DFT-LDA predicts that neutral S on the Bi site (S_Bi) in BiTl2YS4 (space group P2/m) (32-atom cell, μi = μi(pure element)) (remark: doubtful: it includes the strain energy of another functional's geometry) has a defect formation enthalpy ΔHf of 2.67 eV.
BEEF-vdW predicts that a neutral H interstitial (H_i) in Ga2ZnAuSr (space group I-4m2) (25-atom cell, μi = μi(pure element)) (remark: doubtful: it includes the strain energy of another functional's geometry) has a defect formation enthalpy ΔHf of 0.38 eV.
SOGGA gives a neutral Mg vacancy (site 3 of 3) in Mg5Pt3 (space group P-1) (32-atom cell, Pt-rich) (remark: doubtful: it includes the strain energy of another functional's geometry) a defect formation enthalpy ΔHf of 1.33 eV.
PET-OMat-S (machine-learned potential) predicts that a neutral Al vacancy (next to 9 Al and 3 Ti) in TiAl3 (space group R-3m) (36-atom cell, Ti-rich) has a defect formation enthalpy ΔHf of 1.54 eV.
vdW-DF3-opt2 gives neutral In on the Al site (In_Al) (site 1 of 3) in Al3GaIn3P7 (space group Imm2) (28-atom cell, μi = μi(pure element)) (remark: doubtful: it includes the strain energy of another functional's geometry) a defect formation enthalpy ΔHf of 0.94 eV.
OFR2 predicts that neutral Ag on the Sn site (Ag_Sn) (site 1 of 2) in Sn3GaAg12 (space group P4/mmm) (32-atom cell, μi = μi(pure element)) (remark: doubtful: it includes the strain energy of another functional's geometry) has a defect formation enthalpy ΔHf of 0.11 eV.
DFT (r2SCAN) gives a neutral Sr-site vacancy (V_Sr) in ordered SrAu2In0.5Ga1.5 (space group P-4m2) (30-atom cell, μi = μi(pure element)) a defect formation enthalpy ΔHf of 3.47 eV.
hybrid DFT (HSE06) predicts that a neutral C vacancy (site 3 of 4) in Zr6TiC7 (space group R-3m) (42-atom cell, from the pure elements) (remark: doubtful: it includes the strain energy of another functional's geometry) has a defect formation enthalpy ΔHf of 0.67 eV.
optB88-vdW gives a neutral I-site vacancy (V_I) (next to 1 In and 5 Tl) in In2Tl3I5 (space group C2/m) (30-atom cell, μi = μi(pure element)) (remark: doubtful: it includes the strain energy of another functional's geometry) a defect formation enthalpy ΔHf of 3.14 eV.
hybrid DFT (HSE06) gives the neutral Cs self-interstitial (Cs_i) in AgCs2As (space group Cmcm) (32-atom cell, μi = μi(pure element)) (remark: doubtful: it includes the strain energy of another functional's geometry) a defect formation enthalpy ΔHf of 2.83 eV.
vdW-DF3-opt1 gives a neutral In-on-Sr antisite (12-fold site) in Sr9In3O2 (space group P-3m1) (28-atom cell, from the pure elements) (remark: doubtful: it includes the strain energy of another functional's geometry) a defect formation enthalpy ΔHf of 0.80 eV.
hybrid DFT (HSE06) predicts that the neutral Sr self-interstitial (Sr_i) in Sn2SrSe3 (space group P-3m1) (24-atom cell, μi = μi(pure element)) (remark: doubtful: it includes the strain energy of another functional's geometry) has a defect formation enthalpy ΔHf of -1.02 eV.
DFT (PBEsol) gives neutral Ga on the Te site (Ga_Te) in Ga2CuTe4 (space group I-42m) (35-atom cell, μi = μi(pure element)) a defect formation enthalpy ΔHf of 1.03 eV.
r2SCAN+D3(BJ)-ATM gives a neutral Zr-on-Bi antisite in Zr4ZnC2Bi (space group P-6m2) (32-atom cell, from the pure elements) (remark: doubtful: it includes the strain energy of another functional's geometry) a defect formation enthalpy ΔHf of 1.14 eV.
DFT (PBEsol) gives a neutral N-site vacancy (V_N) (3-fold site) in Hf3SrN4 (space group P6_3/mmc) (48-atom cell, μi = μi(pure element)) a defect formation enthalpy ΔHf of 3.86 eV.
rSCAN predicts that a neutral Co-site vacancy (V_Co) in CoSi4 (space group P3_121) (supercell of 30 atoms, under silicon-rich conditions) (remark: doubtful: it includes the strain energy of another functional's geometry) has a defect formation enthalpy ΔHf of 2.91 eV.
DFT (r2SCAN) gives a neutral Zr-site vacancy (V_Zr) in ZrMg3 (space group P6_3/mmc) (supercell of 24 atoms, under zirconium-rich conditions) a defect formation enthalpy ΔHf of 1.07 eV.
DFT (PBEsol) predicts that a neutral Si-site vacancy (V_Si) (site 5 of 5) in Si5C (space group Cmc2_1) (supercell of 60 atoms, under carbon-rich conditions) has a defect formation enthalpy ΔHf of 1.11 eV.
DFT (r2SCAN) gives a neutral Pt-site vacancy (V_Pt) (site 1 of 5) in Pd7Pt5 (space group Cm) (supercell of 36 atoms, under palladium-rich conditions) a defect formation enthalpy ΔHf of 0.91 eV.
hybrid DFT (HSE06) predicts that neutral Mg on the La site (Mg_La) in AgLaMg2 (space group F-43m) (64-atom cell, μi = μi(pure element)) (remark: doubtful: it includes the strain energy of another functional's geometry) has a defect formation enthalpy ΔHf of 1.42 eV.
DFT (PBEsol) predicts that a neutral Ba-site vacancy (V_Ba) (11-fold site) in Ba2SiSSe3 (space group P2_1/m) (28-atom cell, μi = μi(pure element)) has a defect formation enthalpy ΔHf of 6.47 eV.
DFT (PBEsol) gives a neutral Al vacancy in SrTiPt2Al (space group I-4m2) (25-atom cell, from the pure elements) a defect formation enthalpy ΔHf of 2.52 eV.
TM gives a neutral Y vacancy (site 1 of 4) in Y6ScAlN8 (space group P2/m) (32-atom cell, from the pure elements) (remark: doubtful: it includes the strain energy of another functional's geometry) a defect formation enthalpy ΔHf of 9.00 eV.
optPBE-vdW predicts that neutral Ge on the Bi site (Ge_Bi) in La6GeBi2Te3 (space group C2/m) (36-atom cell, μi = μi(pure element)) (remark: doubtful: it includes the strain energy of another functional's geometry) has a defect formation enthalpy ΔHf of 0.16 eV.